DFT results

Crystal; Symmetry; Functional; Volumetric mass density [g/cm^3]; Formation energy with respect to competing phases [meV/atom]; Fermi-level density of states [per eV per atom]
NdRu2Ge2; I4/mmm; r2SCAN meta-GGA; 8.93; -119; 0.41